DFT results

We ran BLYP on FeNi4 [I4/m] and found that its magnetic moment is 1.02 μB/atom. When Fe0.2Ni0.8 (alloy, Fm-3m) is measured, the saturation moment per atom is 1.04 μB.
When NbPtSe3Te [P3m1] is calculated with HSE06+D3(BJ) (remark: doubtful: it includes the strain energy of another functional's geometry), the E_form is -0.54 eV per atom.
When Li3AgH4Se2S2 [P1] (superlattice with 1/1 periodicity) is calculated with optB88-vdW (remark: doubtful: it includes the strain energy of another functional's geometry), the E_form is -0.66 eV per atom.
When ScAlTe3 [Imm2] (1 + 1 superlattice) is calculated with r²SCAN (remark: doubtful), the mh* (harmonic average over directions) is 4.157 m_0.
We ran MS-PBEl on Ti2TaNbBi2 [P21/m] (superlattice with 2/2 periodicity) (remark: doubtful: it includes the strain energy of another functional's geometry) and found that its E_form is -0.01 eV per atom.
We ran TASK on Cs2Pb2AsP [R3m] (superlattice with 2/2 periodicity) and found that its electron effective mass is 0.31 m_0.
We ran HSE on CuAl5 [P4/mmm] and found that its computed bandgap energy is 0.00 eV.
We ran BEEF-vdW on RhAl2Cu2 [P4/n] (superlattice with 2/2 periodicity) and found that its computed bandgap energy is 0.00 eV.